Compound & System & Functional & Remark & Result \\
\hline
O vacancy close to the Si(001)/SiO2 interface & 1.3 Å into the amorphous SiO2 from interface 1, total charge 0, reaction: Si-Si + HF → Si-F + H-Si & r2SCAN + transition-state theory with a kT/h prefactor & one path at one site in one model; not checked against measurements & log10 of the zero-point-corrected forward rate per second (at 125 °C) -3.7; log10 of the zero-point-corrected forward rate per second (at 400 °C) 3.3; log10 of the zero-point-corrected reverse rate per second (at 125 °C) -23.0; log10 of the zero-point-corrected reverse rate per second (at 400 °C) -8.1 \\
regular Si-N bond near the interface of nitrided SiO2 on the polar faces of 4H-SiC & 0.3 Å into the amorphous SiO2 from interface 1, the Si face, (0001), of 4H-SiC against nitrided SiO2, total charge 0, reaction: Si-N + NH3 → Si-NH2 + H-N & RPBE + transition-state theory with a kT/h prefactor & one path at one site in one model; more than one step, with one saddle converged; not checked against measurements & log10 of the zero-point-corrected forward rate per second (at 125 °C) -21.0; log10 of the zero-point-corrected forward rate per second (at 400 °C) -6.9; log10 of the zero-point-corrected reverse rate per second (at 125 °C) 2.9; log10 of the zero-point-corrected reverse rate per second (at 400 °C) 7.2 \\
near-interface Ge dangling bond (back bonds: 2 Ge, 1 O) in GeO2 on Ge(001) & 0.9 Å into the Ge from interface 1, total charge 0, reaction: Ge-H + NH3 → Ge-NH2 + H2 & HSE06 + transition-state theory with a kT/h prefactor & one path at one site in one model; the bonds that change differ from those named; an end point may not be fully relaxed; may include a change elsewhere in the stack; more than one step, with one saddle converged; the path dips below its start; not checked against measurements & log10 of the zero-point-corrected forward rate per second (at 125 °C) -3.1; log10 of the zero-point-corrected forward rate per second (at 400 °C) 3.7 \\